First-principles data

Nb1 Ni1 Pt1 V1 [Pmmm, orthorhombic] was studied in r²SCAN, where its real part of the dielectric function at 633 nm equals -12 and its ε2 at 633 nm equals 30.
As4 Pd7 Y3 [C2/m, monoclinic] was studied in r²SCAN, where its real part of the dielectric function at 633 nm equals 4.6 and its ε2 at 633 nm equals 15.
Within r²SCAN, Au1 Cu1 Pd4 [P4/mmm, tetragonal] is found to have a real part of the dielectric function at 633 nm of -12 and an ε2 at 633 nm of 17.
Within r²SCAN, Al4 Au3 Cu7 [C2/m, monoclinic] is found to have a real part of the dielectric function at 633 nm of -5.9 and an ε2 at 633 nm of 9.2.
Al4 La1 Zr1 [F-43m, cubic] was studied in r²SCAN, where its real part of the dielectric function at 633 nm equals 3.8 and its ε2 at 633 nm equals 33.
Within r²SCAN, Zr5Ga2Bi2 [Cmce] is found to have a real part of the dielectric function at 633 nm of 4.1 and an ε2 at 633 nm of 16.
Ag1 Au2 Ca2 Zn1 [Ibam, orthorhombic] was studied in r²SCAN, where its real part of the dielectric function at 633 nm equals -11 and its ε2 at 633 nm equals 17.
Within r²SCAN, Co3 Pt3 Ti2 [Pmmm, orthorhombic] is found to have a real part of the dielectric function at 633 nm of 10 and an ε2 at 633 nm of 54.